Calculated properties

Ag2 Mg1 Y1 (P4/mmm, #123) | PBEsol | heat of formation -0.3 eV/atom
La1 Ni1 Sb1 (P6₃/mmc, #194) | PBEsol | heat of formation -0.9 eV/atom